Q: What does LAK give for a neutral selenium antisite on the sulfur site (site 1 of 4) in Hf2PtS4Se2 (P3m1) (36-atom cell)?
A: The calculated widest band gap in the vicinity of the Fermi level is 0.762 eV and the calculated energy gap between occupied and unoccupied states is 0.762 eV.

Task: estimate the DFT-LDA result for an antimony-for-bismuth substitution (site 2 of 2) in Bi2O6PdSr (R3) (1 in 8) (remark: doubtful: the cells may differ in a second way, such as a distortion that only some of them made, so their differences needn't come from the stated change).
Answer: calculated widest band gap in the vicinity of the Fermi level 0.714 eV and calculated energy gap between occupied and unoccupied states 0.714 eV

Task: estimate the r²SCAN result for a neutral sulfur vacancy defect (site 3 of 8) in HgS4Zn3 (Pm) (32-atom cell).
Answer: calculated widest band gap in the vicinity of the Fermi level 1.677 eV and calculated energy gap between occupied and unoccupied states 1.677 eV

Q: What does r2SCAN+rVV10 give for a chromium-for-silicon substitution in thortveitite-type O7Sc2Si2 (1 in 8)?
A: The calculated widest band gap in the vicinity of the Fermi level is 2.054 eV and the calculated energy gap between occupied and unoccupied states is 2.054 eV.

Q: What does r2SCAN0 give for fergusonite-type O4VY?
A: The calculated widest band gap in the vicinity of the Fermi level is 5.393 eV and the calculated energy gap between occupied and unoccupied states is 5.393 eV.
Experiment gives O4VY (I41/amd) an optical gap of 4.0 eV (absorption edge, approximate).

Q: What does r²SCAN give for Ga3Al3P5Sb (Cm)?
A: The calculated widest band gap in the vicinity of the Fermi level is 1.035 eV and the calculated energy gap between occupied and unoccupied states is 1.035 eV.

Task: estimate the HSE result for a ruthenium-for-magnesium substitution in MgO3Si post-perovskite (1 in 12).
Answer: calculated widest band gap in the vicinity of the Fermi level 4.168 eV and calculated energy gap between occupied and unoccupied states 4.168 eV
In the lab, undoped MgO3Si (enstatite, Pbca) shows a band gap of 8.8 eV (300 K, normal-incidence specular reflectance).

Q: What does HSE give for MgZnSSe (Pm)?
A: The calculated widest band gap in the vicinity of the Fermi level is 3.140 eV and the calculated energy gap between occupied and unoccupied states is 3.140 eV.